{"formula": "Y3Si2C2", "sg": "Cmmm", "xc": "r²SCAN", "share of sunlight that a flat surface absorbs [%]": 54, "plasmonic quality −ε1/ε2 at 633 nm": 0.00, "reflectance at 633 nm [%]": 43, "transmittance of daylight through a film 10 nm thick [%]": 35, "contrast of the reflectance between polarisations at 633 nm [points]": 5}
{"formula": "Sb₅Te₄", "sg": "P3̄m1, no. 164", "xc": "r²SCAN", "share of sunlight that a flat surface absorbs [%]": 26, "plasmonic quality −ε1/ε2 at 633 nm": 0.67, "reflectance at 633 nm [%]": 76, "transmittance of daylight through a film 10 nm thick [%]": 12, "contrast of the reflectance between polarisations at 633 nm [points]": 2, "ratio of the second-greatest to the greatest of the three principal plasma energies": 1}
{"formula": "BaIn₂", "sg": "Imma, no. 74", "xc": "r²SCAN", "share of sunlight that a flat surface absorbs [%]": 42, "plasmonic quality −ε1/ε2 at 633 nm": 0.00, "reflectance at 633 nm [%]": 59, "transmittance of daylight through a film 10 nm thick [%]": 16, "contrast of the reflectance between polarisations at 633 nm [points]": 2}
{"formula": "TaZn₃", "sg": "Pm3̄m, no. 221", "xc": "r²SCAN", "share of sunlight that a flat surface absorbs [%]": 50, "plasmonic quality −ε1/ε2 at 633 nm": 0.00, "reflectance at 633 nm [%]": 38}
{"formula": "CaAu₄Zn₂", "sg": "I4/mmm, no. 139", "xc": "r²SCAN+rVV10", "share of sunlight that a flat surface absorbs [%]": 30, "plasmonic quality −ε1/ε2 at 633 nm": 0.73, "reflectance at 633 nm [%]": 72}
{"formula": "Au₃Cd", "sg": "I4/mmm, no. 139", "xc": "r²SCAN", "share of sunlight that a flat surface absorbs [%]": 18, "plasmonic quality −ε1/ε2 at 633 nm": 2.80, "reflectance at 633 nm [%]": 84, "transmittance of daylight through a film 10 nm thick [%]": 45, "contrast of the reflectance between polarisations at 633 nm [points]": 2, "ratio of the second-greatest to the greatest of the three principal plasma energies": 1}
{"formula": "Nb₂Sn", "sg": "I4/mmm, no. 139", "xc": "r²SCAN", "share of sunlight that a flat surface absorbs [%]": 45, "plasmonic quality −ε1/ε2 at 633 nm": 0.00, "reflectance at 633 nm [%]": 54, "transmittance of daylight through a film 10 nm thick [%]": 19, "contrast of the reflectance between polarisations at 633 nm [points]": 1, "ratio of the second-greatest to the greatest of the three principal plasma energies": 0.88}
{"formula": "CaGaGe", "sg": "P6̄m2, no. 187", "xc": "r²SCAN", "share of sunlight that a flat surface absorbs [%]": 51, "plasmonic quality −ε1/ε2 at 555 nm": 0.00, "reflectance at 555 nm [%]": 32, "transmittance of daylight through a film 10 nm thick [%]": 38, "contrast of the reflectance between polarisations at 555 nm [points]": 15}
{"formula": "YScSe₂", "sg": "P6₃/mmc, no. 194", "xc": "r²SCAN", "share of sunlight that a flat surface absorbs [%]": 66, "plasmonic quality −ε1/ε2 at 633 nm": 0.00, "reflectance at 633 nm [%]": 25, "share of daylight that a film 10 nm thick passes [%]": 59}
{"formula": "BaMg₂Pb₂", "sg": "P4/nmm, no. 129", "xc": "r²SCAN", "share of sunlight that a flat surface absorbs [%]": 46, "plasmonic quality −ε1/ε2 at 300 nm": 0.64, "reflectance at 300 nm [%]": 54, "transmittance of daylight through a film 10 nm thick [%]": 19, "contrast of the reflectance between polarisations at 300 nm [points]": 0}
{"formula": "Li₂Ni₁₂P₇", "sg": "P6̄, no. 174", "xc": "r²SCAN", "share of sunlight that a flat surface absorbs [%]": 42, "plasmonic quality −ε1/ε2 at 633 nm": 0.13, "reflectance at 633 nm [%]": 54, "transmittance of daylight through a film 10 nm thick [%]": 28, "contrast of the reflectance between polarisations at 633 nm [points]": 12, "ratio of the second-greatest to the greatest of the three principal plasma energies": 0.66}
{"formula": "NpTc₃C", "sg": "Pm3̄m, no. 221", "xc": "r²SCAN", "share of sunlight that a flat surface absorbs [%]": 38, "plasmonic quality −ε1/ε2 at 633 nm": 0.00, "reflectance at 633 nm [%]": 57, "transmittance of daylight through a film 10 nm thick [%]": 18, "contrast of the reflectance between polarisations at 633 nm [points]": 0, "ratio of the second-greatest to the greatest of the three principal plasma energies": 1}
{"formula": "Heusler Ni₂ZnGe", "xc": "r²SCAN", "share of sunlight that a flat surface absorbs [%]": 41, "plasmonic quality −ε1/ε2 at 633 nm": 0.00, "reflectance at 633 nm [%]": 36, "transmittance of daylight through a film 10 nm thick [%]": 34, "contrast of the reflectance between polarisations at 633 nm [points]": 0, "ratio of the second-greatest to the greatest of the three principal plasma energies": 1}
{"formula": "YPdIn₂", "sg": "Cmcm, no. 63", "xc": "r²SCAN", "share of sunlight that a flat surface absorbs [%]": 43, "plasmonic quality −ε1/ε2 at 633 nm": 0.19, "reflectance at 633 nm [%]": 56, "transmittance of daylight through a film 10 nm thick [%]": 26, "contrast of the reflectance between polarisations at 633 nm [points]": 9, "mean ε2 of the transitions between bands from 800 to 2500 nm": 30.1}
{"formula": "SrY₃Bi₄", "sg": "Pm3̄m, no. 221", "xc": "r²SCAN", "share of sunlight that a flat surface absorbs [%]": 61, "plasmonic quality −ε1/ε2 at 633 nm": 0.00, "reflectance at 633 nm [%]": 33}
{"formula": "YGa", "sg": "Cmcm, no. 63", "xc": "r²SCAN", "share of sunlight that a flat surface absorbs [%]": 52, "plasmonic quality −ε1/ε2 at 555 nm": 0.00, "reflectance at 555 nm [%]": 44, "transmittance of daylight through a film 10 nm thick [%]": 35, "contrast of the reflectance between polarisations at 555 nm [points]": 26, "ratio of the second-greatest to the greatest of the three principal plasma energies": 0.84}